First-principles data

Task: estimate the r²SCAN result for Sc2ZnGe2 (space group P4/mbm).
Answer: mass density 5.51 g/cm³, energy above the convex hull of competing phases 19 meV/atom, E$_{coh}$ per atom 4.17 eV/atom and N(E$_{F}$) 0.33 per eV per atom

Q: What does r2SCAN, with HSE06's ε∞ give for SrLaMnNbO6 (space group Pc)?
A: The max. Gamma-point phonon frequency (incl. LO/TO splitting) is 724 cm-1 and the static birefringence is 0.22.